Computed values

formula	symmetry	case	theory	calculated smallest valence-to-conduction band gap at the same k-point [eV]	E_strained − E_unstrained [meV per atom]	uniaxial stress σ (positive in tension) [GPa]
rhombohedral Lu1 O1 P1 Zn1	R3̄m, #166	ε_[0001] = -2.4%, uniaxial	HSE06	2.085	5.185	-4.238